Calculations on an In atom (bonded to 5 O at 2.05 to 2.44 Å) in amorphous In-Zn oxide (In:Zn = 1:1) (defect-free, quenched sample 7) with HSE06 on r²SCAN geometries (remark: such values missed their lab check, which had only other elements; a learned potential made the glass) yield a ¹¹⁵In quadrupole coupling C_Q (eQV_zz/h) of 206 MHz.
With LAK on r²SCAN geometries, we obtain for an In atom (bonded to 6 O; 3.89 Å from the defect) at an O vacancy (charge +2; the missing O was bonded to 3 In and 1 Ga; nearest metals Ga at 2.3 Å, In at 2.6 Å, In at 2.6 Å, In at 2.6 Å and Zn at 2.7 Å) in amorphous In-Ga-Zn-O (In:Ga:Zn = 4:1:1) (remark: such values missed their lab check, which had only other elements; a learned potential made the glass) a ¹¹⁵In quadrupole coupling C_Q (eQV_zz/h) of -264 MHz.
With r²SCAN, we obtain for an In atom (bonded to 6 O at 2.09 to 2.61 Å) in amorphous indium-zinc oxide (5:1 In:Zn) (quenched, defect-free, sample ID 3) (remark: such values missed their lab check, which had only other elements; a learned potential made the glass) a ¹¹⁵In quadrupole coupling C_Q (eQV_zz/h) of -255 MHz and a η_Q of 0.86.
Calculations on an In atom (bonded to 5 O; 2.70 Å from the defect) at interstitial H (charge +1; as a hydroxyl; nearest metals In at 2.6 Å, Ga at 2.7 Å, In at 2.7 Å, In at 2.8 Å and In at 2.8 Å) in amorphous In-Ga-Zn-O (In:Ga:Zn = 3:1:1) with HSE06 on r²SCAN geometries (remark: such values missed their lab check, which had only other elements; a learned potential made the glass) yield a ¹¹⁵In quadrupole coupling C_Q (eQV_zz/h) of 216 MHz.
Calculations on an In atom (bonded to 5 O; 3.10 Å from the defect) at interstitial H (charge -1; as H on metal; nearest metals In at 1.7 Å, Zn at 2.2 Å, Ga at 3.0 Å, In at 3.1 Å and In at 3.5 Å) in amorphous In-Ga-Zn-O (In:Ga:Zn = 10:1:1) with r²SCAN (remark: such values missed their lab check, which had only other elements; a learned potential made the glass; usually not the lowest form at this charge; includes a lasting rearrangement of the glass) yield a ¹¹⁵In quadrupole coupling C_Q (eQV_zz/h) of 209 MHz and a η_Q of 0.40.
With LAK on r²SCAN geometries, we obtain for an In atom (bonded to 7 O; 3.88 Å from the defect) at an O vacancy holding one H (charge +1; as H on metal; the missing O was bonded to 1 In, 2 Ga and 1 Zn; nearest metals Ga at 1.8 Å, In at 2.0 Å, Ga at 2.6 Å, Zn at 3.1 Å and Ga at 3.2 Å) in amorphous In-Ga-Zn-O (In:Ga:Zn = 3:2:1) (remark: such values missed their lab check, which had only other elements; a learned potential made the glass; the sign means little, as η is near 1) a ¹¹⁵In quadrupole coupling C_Q (eQV_zz/h) of -259 MHz.
Calculations on an In atom (bonded to 5 O; to 6 O without the defect; 3.88 Å from the defect) at an O vacancy with one H 4.8 Å away (charge -1; as H on metal; the missing O was bonded to 1 In and 2 Zn; the metals nearest to the vacant site are In at 1.4 Å, Zn at 2.0 Å, Zn at 2.5 Å, Zn at 3.1 Å and Zn at 3.3 Å) in amorphous In-Ga-Zn-O (In:Ga:Zn = 1:1:2) with r²SCAN (remark: such values missed their lab check, which had only other elements; a learned potential made the glass; metals trap two of the electrons, and in HSE06 such forms are almost never as stable as charge +1) yield a ¹¹⁵In quadrupole coupling C_Q (eQV_zz/h) of 268 MHz and a η_Q of 0.21.
Calculations on an In atom (bonded to 5 O; 3.28 Å from the defect) at an O vacancy (charge 0; the missing O was bonded to 1 In and 2 Ga; nearest metals Ga at 1.4 Å, Ga at 1.5 Å, In at 3.3 Å, In at 3.4 Å and Ga at 3.5 Å) in amorphous In-Ga-Zn-O (In:Ga:Zn = 1:2:1) with r²SCAN (remark: such values missed their lab check, which had only other elements; a learned potential made the glass; includes a lasting rearrangement of the glass) yield a ¹¹⁵In quadrupole coupling C_Q (eQV_zz/h) of 243 MHz and a η_Q of 0.74.